First-principles data

Crystal; Case; Functional; Remark; E(adsorbed products) − E(separated reactants) [eV]
clean Mo(110) surface; reaction Mo(PhEt)2 → Mo(PhEt)* + PhEt* (Mo(PhEt)2 = bis(ethylbenzene)molybdenum), surface cell area 1.12 nm²; rev-vdW-DF2//r2SCAN+rVV10; "not checked against measurements; a structure isn't fully relaxed"; -4.61